{"formula": "amorphous HfO₂ with a Re₃Zr metal gate", "xc": "r2SCAN with HSE06 band edges", "remark": "a learned potential made the glass; doubtful", "hole Schottky barrier [eV]": 4.15}
{"formula": "amorphous Al₀.₅Si₀.₅O₀.₇N₀.₇/GaN interface", "xc": "r2SCAN with hybrid band edges", "remark": "a learned potential made the glass", "hole injection barrier [eV]": 0.0760}
{"formula": "amorphous Al₂O₃ with a NbPt metal gate", "xc": "r2SCAN with HSE06 band edges", "remark": "a learned potential made the glass; doubtful", "hole Schottky barrier [eV]": 3.96}
{"formula": "MoO₂(100) (P4₂/mnm) on PbS(111) (Fm3̄m)", "xc": "r2SCAN+rVV10 with HSE06 band edges", "remark": "this method failed a lab check: a barrier's change between two metals on one substrate", "hole Schottky barrier [eV]": -0.198}
{"formula": "monolayer BiOCl on Pb(111)", "xc": "r2SCAN+rVV10 with HSE06 band edges", "remark": "this method failed a lab check: a barrier's change between two contacts, against spectra", "hole Schottky barrier [eV]": 3.86}
{"formula": "amorphous HfSiO₄ with a Pb₃W metal gate", "xc": "r2SCAN with HSE06 band edges", "remark": "a learned potential made the glass; doubtful", "hole Schottky barrier [eV]": 4.58}
{"formula": "amorphous SiO₂ with a PtSr metal gate", "xc": "r2SCAN with HSE06 band edges", "remark": "a learned potential made the glass; doubtful", "hole Schottky barrier [eV]": 6.18}
{"formula": "Ni3Be on amorphous SiO2", "xc": "r2SCAN with HSE06 band edges", "remark": "a learned potential made the glass; doubtful", "hole Schottky barrier [eV]": 5.01}
{"formula": "amorphous ZrO₂ with a Nb₃Ba metal gate", "xc": "r2SCAN with HSE06 band edges", "remark": "a learned potential made the glass; doubtful", "hole Schottky barrier [eV]": 4.35}
{"formula": "amorphous Ca0.6Si0.4O1.4 on GaN", "xc": "r2SCAN with hybrid band edges", "remark": "a learned potential made the glass", "hole injection barrier [eV]": 1.16}
{"formula": "amorphous Al0.7Si0.3O1N0.43 on GaN", "xc": "r2SCAN with hybrid band edges", "remark": "a learned potential made the glass", "hole injection barrier [eV]": 0.187}
{"formula": "NbN(100) (Fm3̄m) on Bi₂OS₂(001) (P4/nmm)", "xc": "r2SCAN+rVV10 with HSE06 band edges", "remark": "this method failed a lab check: a barrier's change between two metals on one substrate", "hole Schottky barrier [eV]": 1.32}
{"formula": "amorphous HfSiO₄ with a LaMg metal gate", "xc": "r2SCAN with HSE06 band edges", "remark": "a learned potential made the glass; doubtful", "hole Schottky barrier [eV]": 5.07}
{"formula": "amorphous GaYO₃/4H-SiC interface", "xc": "r2SCAN with hybrid band edges", "remark": "a learned potential made the glass", "hole injection barrier [eV]": 2.52}
{"formula": "Ta3Ti on amorphous ZrO2", "xc": "r2SCAN with HSE06 band edges", "remark": "a learned potential made the glass; doubtful", "hole Schottky barrier [eV]": 4.08}
{"formula": "Pt3Ir on amorphous SiO2", "xc": "r2SCAN with HSE06 band edges", "remark": "a learned potential made the glass; doubtful", "hole Schottky barrier [eV]": 4.09}
{"formula": "amorphous Sc0.9Ti0.1O1.55 on 4H-SiC", "xc": "r2SCAN with hybrid band edges", "remark": "a learned potential made the glass", "hole injection barrier [eV]": 2.22}
{"formula": "amorphous Al₂O₃ with a Ca₃Mo metal gate", "xc": "r2SCAN with HSE06 band edges", "remark": "a learned potential made the glass; doubtful", "hole Schottky barrier [eV]": 5.07}
{"formula": "amorphous ZrO₂ with a Sr₃Nb metal gate", "xc": "r2SCAN with HSE06 band edges", "remark": "a learned potential made the glass; doubtful", "hole Schottky barrier [eV]": 4.36}
{"formula": "Sb3V on amorphous SiO2", "xc": "r2SCAN with HSE06 band edges", "remark": "a learned potential made the glass; doubtful", "hole Schottky barrier [eV]": 4.84}
{"formula": "amorphous Al₂O₃ with a CdLu metal gate", "xc": "r2SCAN with HSE06 band edges", "remark": "a learned potential made the glass; doubtful", "hole Schottky barrier [eV]": 4.93}
{"formula": "amorphous ZrO₂ with a Tc₃Ti metal gate", "xc": "r2SCAN with HSE06 band edges", "remark": "a learned potential made the glass; doubtful", "hole Schottky barrier [eV]": 3.83}
{"formula": "PbSi3 on amorphous ZrO2", "xc": "r2SCAN with HSE06 band edges", "remark": "a learned potential made the glass; doubtful", "hole Schottky barrier [eV]": 3.90}
{"formula": "Sn3Pb on amorphous SiO2", "xc": "r2SCAN with HSE06 band edges", "remark": "a learned potential made the glass; doubtful", "hole Schottky barrier [eV]": 5.12}